Crystal	Symmetry	Case	Functional	Remark	Result
amorphous InGaZn4O7 capped with amorphous Al2O3	-	O atom (bonded to 3 Zn at 1.96 to 2.04 Å and 1 In at 2.14 Å; 2.9 Å from the defect's centre; 2.8 Å into the amorphous InGaZn4O7 from the interface) at an O vacancy with added N (charge 0; spin moment 1 μB; 2.2 Å into the amorphous InGaZn4O7 from the interface) in a stack	r2SCAN ΔSCF on HSE06 geometries	atoms' shifts narrowly missed their lab check; one small model of the interface; the mean of any spin-split line	ΔBE(O 1s) vs. the interior mean of defect-free amorphous InGaZn4O7 -0.46 eV
bromellite (beryllium monoxide)	-	fluorine substituting for oxygen, charge -1, atom: O with 3 Be at 1.57 Å, 5.1 Å from the defect	PBEsol ΔSCF on r2SCAN geometries	such values missed their lab check	O 1s core-level shift (CLS) referenced to the ideal bulk crystal -1.68 eV
amorphous In-Ga-Zn oxide (In:Ga:Zn = 2:1:2)	-	O atom (neighbours Zn at 1.94 Å (which has 4 O), Zn at 1.95 Å (5 O), Zn at 1.96 Å (4 O), Zn at 2.02 Å (4 O)), defect-free, quenched sample 5	r2SCAN ΔSCF	not checked against measurements; a learned potential made the glass	O 1s chemical shift in binding energy, referenced to the average of all O sites in the defect-free film 0.24 eV
hexagonal lanthanum sesquioxide	P-3m1	nitrogen substituting for oxygen neighboring fluorine substituting for oxygen, charge -2, on the O site with 6 La at 2.73 Å and the O site with 4 La at 2.37 to 2.45 Å, atom: O with 4 La at 2.34 to 2.47 Å, 4.0 Å from the defect	HSE06 ΔSCF on r2SCAN geometries	such values missed their lab check	O 1s binding energy shift with respect to the corresponding site in the pristine bulk -0.34 eV; ΔE_B(O 1s) relative to the perfect-crystal O site average -0.21 eV
bare Ag(111)	-	O atom (in ClMoO2; bonded to Mo, and to Ag of the surface) of the adsorbed product of the step MoO2Cl2 → MoO2Cl* + Cl*, coverage 0.87 per nm²	PBEsol ΔSCF on r2SCAN+rVV10 geometries	not checked against measurements; the product may have lower forms	O 1s binding energy shift relative to O bonded to Mo in gas-phase MoO2Cl2 (work function of the adsorbate-free surface added) -3.71 eV
hydroxylated (001) surface of monoclinic HfO2 with 7.6 bridging OH groups per nm²	-	O atom (in C4H13HfN2O; bonded to H and Hf, and to Hf of the surface) of the adsorbed product of the step O-Hf(NMe2)3* + H2O → O-Hf(NMe2)2(OH)* + HNMe2 (earlier: Hf(NMe2)4 binds at O-H and loses NMe2 as HNMe2), coverage 0.95 per nm²	r2SCAN ΔSCF on r2SCAN+rVV10 geometries	not checked against measurements; the product may have lower forms	O 1s binding energy shift relative to O bonded to 2 H in gas-phase H2O -2.97 eV; initial-state contribution to the O 1s core-level shift relative to O bonded to 2 H in gas-phase H2O 0.24 eV; final-state component ΔE_final of the O 1s shift from O bonded to 2 H in H2O gas -3.21 eV
amorphous Al2O3 capped with amorphous HfO2	-	O atom (bonded to 4 Al at 1.81 to 2.04 Å; 4.4 Å from the defect's centre; 4.1 Å into the amorphous Al2O3 from the interface) at an O vacancy (charge +2; 3.1 Å into the amorphous Al2O3 from the interface) in a stack	PBEsol ΔSCF on HSE06 geometries	atoms' shifts narrowly missed their lab check; one small model of the interface; atoms move off their sites; the defect has rebonded away from its first site	XPS binding-energy shift of O 1s from the same atom's defect-free value 1.25 eV; initial-state contribution to the O 1s core-level shift relative to the same atom without the defect 1.43 eV; final-state relaxation contribution to the O 1s BE shift vs. the same atom with no defect -0.18 eV
amorphous oxide of Ga and Zn in the atomic ratio 5:1	-	O atom (of a hydroxyl; neighbours Ga at 1.90 Å (which has 4 O), Ga at 2.01 Å (5 O); H at 1.001 Å; 1.0 Å from the defect) at interstitial H (charge -1; as a hydroxyl; nearest metals Ga at 2.3 Å, Ga at 2.4 Å, Ga at 2.6 Å, Zn at 2.7 Å and Ga at 3.1 Å)	HSE06 ΔSCF on r2SCAN geometries	a learned potential made the glass; metals trap two of the electrons; without the cell's charged background, about 0.2 eV higher per unit of positive charge	O 1s chemical shift in binding energy, referenced to the average of all O sites in the defect-free film 0.68 eV